MACE-MPA-0 (machine-learned potential) gives O9 Sr3 Ti2 Zr1 (No. 164) (remark: without LO-TO splitting) a highest-frequency Γ mode without LO–TO splitting of 821 cm^-1.
DSH gives Cd1 S2 Zn1 (No. 186) a theoretical smallest direct gap of 2.901 eV.
DFT-HSE06 gives rock-salt GaN a theoretical band gap E_g of 1.86 eV. Experiment gives GaN (P63mc) a band gap of 3.39 eV (bulk).
DFT-r2SCAN predicts that Al1 Li1 O8 S2 (No. 12) has a volume per atom of 10.8 Å3/atom.